Simulation summary

C₁₀H₈Br₂HgN₂S₂ in C2/c | r2SCAN+rVV10 | electrons per atom (filled shells, C 2p): 2.8 | band centre from the valence band top (filled shells, C 2p): -4.84 eV | electrons per atom (filled shells, S 3p): 3.8 | band centre from the valence band top (filled shells, S 3p): -2.81 eV | electrons per atom (filled shells, Br 4p): 5.6 | band centre from the valence band top (filled shells, Br 4p): -0.94 eV
Ti6CTe in R-3m | r2SCAN | electrons per atom (filled shells, Ti 3d): 3.0 | band centre from the Fermi level (filled shells, Ti 3d): -1.67 eV | electrons per atom (filled shells, C 2p): 3.4 | band centre from the Fermi level (filled shells, C 2p): -3.96 eV | electrons per atom (filled shells, Te 5s): 1.6 | band centre from the Fermi level (filled shells, Te 5s): -13.42 eV
Ba8InSn2 in C2/m | r2SCAN | electrons per atom (filled shells, Ba 5p): 6.0 | band centre from the Fermi level (filled shells, Ba 5p): -14.70 eV | electrons per atom (filled shells, In 5s): 1.7 | band centre from the Fermi level (filled shells, In 5s): -5.05 eV | electrons per atom (filled shells, In 5p): 3.5 | band centre from the Fermi level (filled shells, In 5p): -0.95 eV
La₃MnSi₂ in Pnma | r2SCAN | electrons per atom (filled shells, La 5d): 2.2 | band centre from the Fermi level (filled shells, La 5d): -1.75 eV | electrons per atom (filled shells, La 4f): 0.1 | band centre from the Fermi level (filled shells, La 4f): -1.36 eV | electrons per atom (filled shells, Mn 3d): 5.5 | band centre from the Fermi level (filled shells, Mn 3d): -3.13 eV
ximengite (bismuth(III) phosphate) | r2SCAN | electrons per atom (filled shells, O 2p): 5.0 | band centre from the valence band top (filled shells, O 2p): -2.65 eV
C12H13NO3RuSi in P-1 | r2SCAN+rVV10 | electrons per atom (filled shells, N 2p): 3.6 | band centre from the valence band top (filled shells, N 2p): -5.53 eV | electrons per atom (filled shells, H 1s): 0.6 | band centre from the valence band top (filled shells, H 1s): -5.56 eV | electrons per atom (filled shells, Ru 4d): 6.9 | band centre from the valence band top (filled shells, Ru 4d): -2.65 eV
TiPtP in P6̄2m | r2SCAN | electrons per atom (filled shells, Ti 3d): 3.0 | band centre from the Fermi level (filled shells, Ti 3d): -2.35 eV | electrons per atom (filled shells, Pt 5d): 8.8 | band centre from the Fermi level (filled shells, Pt 5d): -4.91 eV | electrons per atom (filled shells, P 3p): 3.8 | band centre from the Fermi level (filled shells, P 3p): -5.62 eV
K(NH₃)₂S in C2/c | r2SCAN+rVV10 | electrons per atom (filled shells, S 3p): 4.7 | band centre from the Fermi level (filled shells, S 3p): -2.32 eV